Computed values

r2SCAN with semicore states gives an O atom (bonded to 2 Ga and 1 Zn at 1.83 to 1.88 Å) in amorphous InGaZnO4 (cooled at 3 K/ps) (defect-free, quenched sample 8) (remark: such values missed their lab check; a learned potential made the glass) a ¹⁷O quadrupole coupling C_Q (eQV_zz/h) of 5.62 MHz.